Computed values

Q: What does r²SCAN shifted to the HSE06 gap give for CaPdF4 (I-4m2)?
A: The refractive index at 589 nm (across c) is 1.69 and the refractive index at 589 nm (along c) is 1.55.

Q: What does r²SCAN+rVV10 give for ReRb$_2$I$_2$Cl$_4$ (No. 12)?
A: The mean Bader charge (Rb) is 0.87 e, the mean Bader charge (Re) is 1.56 e, the mean Bader charge (I) is -0.41 e and the mean Bader charge (Cl) is -0.62 e.

Task: estimate the r²SCAN result for SnSrTeO$_6$ (No. 163).
Answer: electrons per atom (filled shells, Sn 5s) 0.7, band centre from the valence band top (filled shells, Sn 5s) -5.86 eV, electrons per atom (filled shells, Sn 5p) 0.9, band centre from the valence band top (filled shells, Sn 5p) -3.36 eV, electrons per atom (filled shells, Te 5s) 0.7 and band centre from the valence band top (filled shells, Te 5s) -8.85 eV

Task: estimate the r²SCAN result for Tl3CuCd2F9 (C2/m).
Answer: electron mass (along b) 1.3 m_e, electron mass (along c) 2.7 m_e and electron mass (along a) 47 m_e